Calculated properties

(11-20) CaYSeS surface (R3m, no. 160), 9.9 Å thick film by TM (remark: doubtful: it includes the strain energy of another functional's geometry) -> surface energy 1.10 J/m²
GaAl5 (P-6m2), (11-20) surface, 7.1 Å film by optB88-vdW (remark: doubtful: it includes the strain energy of another functional's geometry) -> surface energy 0.89 J/m²
(100) CoPtNi2 surface (I4/mmm, no. 139), 3.6 Å thick film by optB88-vdW (remark: doubtful: it includes the strain energy of another functional's geometry) -> surface energy 2.47 J/m²
(100) Pb3SSe2 surface (P2_1/m, no. 11), 14.8 Å thick film by WC (remark: doubtful: it includes the strain energy of another functional's geometry) -> surface energy 0.47 J/m²